* Ta2Se3 in P21/m, monoclinic, under biaxial strain of -0.75% in the (100) plane: r²SCAN first-shell Se bond distance (max.) 3.049 angstrom, strain along the (100) plane normal 0.465 %
* Sb4Te4Se3S in P1, triclinic: GGA-PBEsol first-shell Se bond distance (max.) 2.909 angstrom